Computed values

Crystal; Space group; System; Functional; Remark; Result
ordered Mg0.8Cd0.2S; P3m1; electrons in the conduction band; r2SCAN with spin–orbit coupling; -; "maximum PF/τ at 300 K 1.8 ×10¹⁰ W/(m K² s); maximum PF/τ at 600 K 3.4 ×10¹⁰ W/(m K² s); maximum PF/τ at 900 K 4.8 ×10¹⁰ W/(m K² s)"
Sn2Sb2Te5; P-3m1; holes; r2SCAN with spin–orbit coupling; The undoped crystal's own electrons and holes change the coefficient by 10 μV/K or more up to 10¹⁹ per cm³ at 300 K, up to 10²⁰ at 600 K and up to 10²⁰ at 900 K, and the second set's often at heavier doping and lower temperature too. Those values hang on the overlap, and on giving electrons and holes the same relaxation time. r2SCAN can close a real gap; maximum S²σ/τ at 600 K for abs(S) ≥ 100 μV/K 24 ×10¹⁰ W/(m K² s)
AuCuSe4; P2_1/m; positive charge carriers (holes); HSE06 with spin–orbit coupling; -; "maximum PF/τ at 600 K 18 ×10¹⁰ W/(m K² s); maximum PF/τ at 900 K 35 ×10¹⁰ W/(m K² s)"
Ba2TlSbO6; Fm-3m; positive charge carriers (holes); HSE06 with spin–orbit coupling; -; maximum PF/τ at 300 K 40 ×10¹⁰ W/(m K² s)
tetragonal CdP2; -; positive charge carriers (holes); r2SCAN with spin–orbit coupling; -; "maximum PF/τ at 300 K 18 ×10¹⁰ W/(m K² s); maximum PF/τ at 600 K 34 ×10¹⁰ W/(m K² s); maximum PF/τ at 900 K 40 ×10¹⁰ W/(m K² s)"
HfP2; Pnma; holes; r2SCAN with spin–orbit coupling; The undoped crystal's own electrons and holes change the coefficient by 10 μV/K or more up to 10²¹ per cm³ at 300 K, up to 10²¹ at 600 K and up to 10²¹ at 900 K, and the second set's often at heavier doping and lower temperature too. Those values, of which some even have their sign reversed, hang on the overlap, and on giving electrons and holes the same relaxation time. r2SCAN can close a real gap. HSE06 gives these bands no gap; maximum PF/τ at 900 K 0.46 ×10¹⁰ W/(m K² s)
MoTe2; P-6m2; electrons in the conduction band; HSE06 with spin–orbit coupling; -; "maximum PF/τ at 300 K 21 ×10¹⁰ W/(m K² s); maximum PF/τ at 600 K 51 ×10¹⁰ W/(m K² s); maximum PF/τ at 900 K 74 ×10¹⁰ W/(m K² s)"
natroxalate (Na2C2O4); -; positive charge carriers (holes); r2SCAN with spin–orbit coupling; The holes are so heavy that they may hop rather than move in bands, which the calculation assumes; "maximum PF/τ at 600 K 22 ×10¹⁰ W/(m K² s); maximum PF/τ at 900 K 19 ×10¹⁰ W/(m K² s)"
Be4NaSbO7; P6_3mc; positive charge carriers (holes); r2SCAN with spin–orbit coupling; -; "maximum PF/τ at 600 K 25 ×10¹⁰ W/(m K² s); maximum PF/τ at 900 K 29 ×10¹⁰ W/(m K² s)"
SnCu2O3; Imm2; electrons in the conduction band; HSE06 with spin–orbit coupling; -; "maximum PF/τ at 300 K 1.6 ×10¹⁰ W/(m K² s); maximum PF/τ at 600 K 5.1 ×10¹⁰ W/(m K² s); maximum PF/τ at 900 K 9.8 ×10¹⁰ W/(m K² s)"
Au2S; Pn-3m; electrons in the conduction band; HSE06 with spin–orbit coupling; -; maximum S²σ/τ at 300 K for abs(S) ≥ 100 μV/K 4.5 ×10¹⁰ W/(m K² s)
Mg3Rb4H10; Cmce; positive charge carriers (holes); r2SCAN with spin–orbit coupling; -; maximum PF/τ at 900 K 19 ×10¹⁰ W/(m K² s)
WMo3Te6Se2; P-6m2; electrons; r2SCAN with spin–orbit coupling; The undoped crystal's own electrons and holes change the coefficient by 10 μV/K or more up to 10¹⁸ per cm³ at 600 K and up to 10¹⁹ at 900 K, and the second set's often at heavier doping and lower temperature too. Those values hang on the gap, and on giving electrons and holes the same relaxation time. r2SCAN usually makes a gap too narrow; maximum PF/τ at 300 K 3.9 ×10¹⁰ W/(m K² s)
PdNb2S5; C2/m; positive charge carriers (holes); r2SCAN with spin–orbit coupling; The undoped crystal's own electrons and holes change the coefficient by 10 μV/K or more up to 10²¹ per cm³ at 300 K, up to 10²¹ at 600 K and up to 10²¹ at 900 K, and the second set's often at heavier doping and lower temperature too. Those values, of which some even have their sign reversed, hang on the overlap, and on giving electrons and holes the same relaxation time. r2SCAN can close a real gap; maximum PF/τ at 900 K 0.15 ×10¹⁰ W/(m K² s)
C4H14F5N2Sc; Ibam; positive charge carriers (holes); HSE06 with spin–orbit coupling; The holes are so heavy that they may hop rather than move in bands, which the calculation assumes; "maximum PF/τ at 300 K 9.3 ×10¹⁰ W/(m K² s); maximum PF/τ at 600 K 12 ×10¹⁰ W/(m K² s); maximum PF/τ at 900 K 12 ×10¹⁰ W/(m K² s)"
ScBiSr2O6; P2_1/c; positive charge carriers (holes); r2SCAN with spin–orbit coupling; -; "maximum PF/τ at 300 K 25 ×10¹⁰ W/(m K² s); maximum PF/τ at 600 K 31 ×10¹⁰ W/(m K² s); maximum PF/τ at 900 K 34 ×10¹⁰ W/(m K² s)"
Bi2Ge3Te6; R3m; electrons in the conduction band; r2SCAN with spin–orbit coupling; The undoped crystal's own electrons and holes change the coefficient by 10 μV/K or more up to 10²⁰ per cm³ at 300 K, up to 10²⁰ at 600 K and up to 10²¹ at 900 K, and the second set's often at heavier doping and lower temperature too. Those values hang on the overlap, and on giving electrons and holes the same relaxation time. r2SCAN can close a real gap. HSE06 gives these bands no gap; "maximum PF/τ at 600 K 22 ×10¹⁰ W/(m K² s); maximum PF/τ at 900 K 18 ×10¹⁰ W/(m K² s)"
ordered Sn0.5Ge0.5Te; Pnma; electrons in the conduction band; HSE06 with spin–orbit coupling; -; "maximum PF/τ at 300 K 8.7 ×10¹⁰ W/(m K² s); maximum PF/τ at 600 K 29 ×10¹⁰ W/(m K² s); maximum PF/τ at 900 K 54 ×10¹⁰ W/(m K² s)"
AlN; R3m; positive charge carriers (holes); HSE06 with spin–orbit coupling; -; "maximum PF/τ at 300 K 17 ×10¹⁰ W/(m K² s); maximum PF/τ at 600 K 41 ×10¹⁰ W/(m K² s); maximum PF/τ at 900 K 64 ×10¹⁰ W/(m K² s)"
Ti2CaBa3O8; P-3m1; electrons in the conduction band; HSE06 with spin–orbit coupling; -; "maximum S²σ/τ at 300 K for abs(S) ≥ 100 μV/K 3.0 ×10¹⁰ W/(m K² s); maximum S²σ/τ at 600 K for abs(S) ≥ 100 μV/K 8.2 ×10¹⁰ W/(m K² s)"
27R-SiC; -; electrons in the conduction band; HSE06 with spin–orbit coupling; -; "maximum PF/τ at 300 K 8.2 ×10¹⁰ W/(m K² s); maximum PF/τ at 600 K 17 ×10¹⁰ W/(m K² s); maximum PF/τ at 900 K 38 ×10¹⁰ W/(m K² s)"
ZrP2S6; P42/m; electrons; HSE06 with spin–orbit coupling; -; maximum PF/τ at 300 K 3.9 ×10¹⁰ W/(m K² s)
SrO2; I4/mmm; electrons; HSE06 with spin–orbit coupling; -; maximum S²σ/τ at 900 K for abs(S) ≥ 100 μV/K 26 ×10¹⁰ W/(m K² s)
Ruddlesden-Popper PbBa2O4; -; positive charge carriers (holes); HSE06 with spin–orbit coupling; -; "maximum PF/τ at 300 K 46 ×10¹⁰ W/(m K² s); maximum PF/τ at 600 K 66 ×10¹⁰ W/(m K² s); maximum PF/τ at 900 K 73 ×10¹⁰ W/(m K² s)"